{"formula": "cubic gallium arsenide", "case": "interstitial Ta (Ta_{i}), charge +1, spin 1, about C3v symmetry, nucleus: Ta with 4 Ga at 2.52 to 2.70 Å and 6 As at 2.83 to 2.89 Å, part of the defect and with the most spin", "xc": "PBEsol on HSE06 geometries", "remark": "transition-metal guests' couplings missed their lab check; the orbital term is left out, and may be large; the isotropic part lacks core polarization", "tantalum-181 axial hyperfine constant (A∥ − a)/2 [MHz]": -17.8}
{"formula": "conversion of Ni(CO)4(g) + 2 Al(CH3)2Cl(g) into NiAl(s) + Al(CH3)Cl2(g) + 4 CO(g) + 3 CH3(g)", "xc": "ωB97M(2) with measured sublimation enthalpies and rev-vdW-DF2's formation energy of the solid", "remark": "the same calculation in ωB97M-V missed its lab check", "ΔH(298 K) of reaction [eV]": 8.17}
{"formula": "Rh(cod)Cp adsorbed on Rh(100)", "case": "cod: 1,5-cyclooctadiene", "xc": "optB88-vdW//rev-vdW-DF2", "remark": "the same calculation in rev-vdW-DF2 missed its lab check", "formation energy (against Rh(cod)Cp(g)) [eV]": -1.95, "reaction energy of formation from solid rhodium, gaseous CH4 and gaseous H2 [eV]": 11.97}
{"formula": "α-cristobalite SiO2(101) with 4.9 single silanols per nm²", "case": "reaction O-SiH2(NHtBu)* + H2O2 → O-SiH(NHtBu)(OH)* + H2O (oxidant's insertion; following O-H* + SiH2(NHtBu)2 → O-SiH2(NHtBu)* + tBuNH2; the grafted Si is bonded to one O of the surface), 1.63 nm² cell", "xc": "rev-vdW-DF2//r2SCAN+rVV10", "remark": "not checked against measurements", "forward barrier from the adsorbed state [eV]": 1.00, "ΔE‡ relative to separated reactants [eV]": 0.28, "reverse energy barrier from the product state before desorption [eV]": 5.50}
{"formula": "bond scission step SiH2I2* → SiH2I* + I* on the Ni/Si-terminated (111) facet of NiSi at an initial coverage of 6.9 Cl* per nm²", "case": "1.16 nm² of surface per periodic cell", "xc": "r2SCAN+rVV10//rev-vdW-DF2", "remark": "the same calculation in rev-vdW-DF2 missed its lab check on clean surfaces' barriers; it may split as it lands; the barrier may be too low, as DFT didn't follow the whole path", "barrier height from the adsorbed reactant to the transition state [eV]": 1.30}
{"formula": "Ir(C2H4)2(acac) adsorbed on Ir(211) precovered with 7.7 O per nm²", "case": "1.82 nm² cell, acac: acetylacetonate", "xc": "rev-vdW-DF2", "remark": "this method missed its lab check on clean surfaces", "energy of adsorption (negative = exothermic) [eV]": -2.16}
{"formula": "I-covered ZrN(100) at a coverage of 4.8 I atoms/nm², starting from the clean surface", "case": "simulation cell with a 0.84 nm² cross-section parallel to the surface", "xc": "RPBE//r2SCAN+rVV10", "surface work function [eV]": 5.15, "work function change relative to the unmodified surface [eV]": 3.02}
{"formula": "amorphous In-Ga-Zn-O (In:Ga:Zn = 3:1:1)", "case": "O atom (bonded to 4 In at 2.05 to 2.31 Å), melt-quench model no. 5, without defects", "xc": "r2SCAN with semicore states", "remark": "such values missed their lab check; a learned potential made the glass", "¹⁷O NMR quadrupolar coupling parameter C_Q [MHz]": 2.06}
{"formula": "reaction Si3H8* → SiH3SiH2* + SiH3* on Si-terminated C54-TiSi2(111) precovered with 15.4 F per nm²", "case": "1.36 nm² of surface per periodic cell", "xc": "RPBE//rev-vdW-DF2", "remark": "the surface itself rearranges; the layer rearranges into a lower form than its reference; an adsorbed state may be short-lived; it may split as it lands; the layer has a lower arrangement that the search missed; counts from the reactant's rearranged layer; the top may be too high, as its layer is in a higher form than the reactant's; may include a further rebuilding of the surface; only an estimate, as no saddle converged; the reactant is unbound in this method, so this means little", "barrier height from the adsorbed reactant to the transition state [eV]": 3.90}
{"formula": "amorphous In-Ga-Zn-O (In:Ga:Zn = 2:3:1)", "case": "O atom (bonded to 1 In and 3 Ga; 3.21 Å from the defect) at an O vacancy (charge 0; the missing O was bonded to 1 In, 2 Ga and 1 Zn; nearest metals In at 1.6 Å, Ga at 1.7 Å, Ga at 2.3 Å, Zn at 2.8 Å and Ga at 3.4 Å)", "xc": "HSE06 on r2SCAN geometries", "remark": "such values missed their lab check; a learned potential made the glass", "¹⁷O NMR quadrupolar coupling parameter C_Q [MHz]": 2.59}
{"formula": "amorphous In-Ga-Zn oxide (In:Ga:Zn = 1:3:2)", "case": "O atom (bonded to 2 Ga and 1 Zn; 2.81 Å from the defect) at an O vacancy holding two H (charge +2; as one H on metal and a hydroxyl; the missing O was bonded to 1 Ga and 3 Zn; nearest metals Zn at 1.8 Å, Zn at 1.9 Å, Ga at 2.2 Å, Zn at 2.9 Å and Ga at 3.3 Å)", "xc": "LAK on r2SCAN geometries", "remark": "such values missed their lab check; a learned potential made the glass", "¹⁷O NMR quadrupolar coupling parameter C_Q [MHz]": 5.30}
{"formula": "amorphous Si44O66 (SiOₓ, x = 1.5)", "case": "one He atom, at one cell's bottleneck, in a ring of 8 Si and 7 O atoms, centred 1.93 Å from the nearest atom of the undisturbed glass, closest contact He to O 2.25 Å, at the transition state", "xc": "r2SCAN+rVV10", "remark": "the glass is a bond-switching model", "guest harm. vib. freq. (highest, glass fixed) [1/cm]": 560, "2nd largest harmonic wavenumber of the guest species with the host immobilized [1/cm]": 260}